| compound | space group | case | theory | volume [Å^3/atom] |
|---|---|---|---|---|
| W5Au | Cmmm | - | DFT-HSE06 | 16 |
| ordered In2Sn0.5Ge0.5S | I-4 | - | DFT-HSE06 | 29 |
| Ga2Al3P3As2 | R3m | +1% biaxial strain in the (0001) plane | MACE-MPA-0 (machine-learned potential) | 22 |
| ordered Cd0.5Zn0.5S | R3m | - | PET-OMat-S (machine-learned potential) | 23 |